DFT results

bare Ru(0001) surface, surface Ru atom (bonded to H and 9 Ru, and to C of the adsorbate; level with the adsorbate-free surface's top heavy atom; one of 5 alike) beside intact adsorbed (2,4-dimethylpentadienyl)(ethylcyclopentadienyl)ruthenium, adsorbate coverage of 0.99 per nm² / r2SCAN+rVV10 (remark: partly dissociated, with a bond stretched by over 18%) / ruthenium–hydrogen bond length 1.93 Å / shortest Ru–Ru bond length 2.58 Å / maximum Ru–Ru bond length 2.77 Å / Ru(surface)-C(adsorbate) bond distance 2.33 Å